Computed values

DFT-PBEsol predicts that monoclinic As1 Bi1 Fe2 N1 Sr2 (space group #8) (superlattice period 1 + 1) (remark: not the ground state; doubtful) has an average volume per atom of 20 A^3/atom.
PET-OMAD-S (machine-learned potential) gives trigonal As1 Cu1 Mg1 P1 Y1 (space group #156) (superlattice period 2 + 2) an average volume per atom of 19 A^3/atom.
DFT-PBEsol predicts that orthorhombic Ag1 Cu1 Rh2 Zr8 (space group #47) (superlattice period 1 + 1) has an average volume per atom of 19 A^3/atom.
SevenNet-0 (machine-learned potential) gives tetragonal Cu1 Ga1 Hg2 Se4 (space group #121) an average volume per atom of 26 A^3/atom.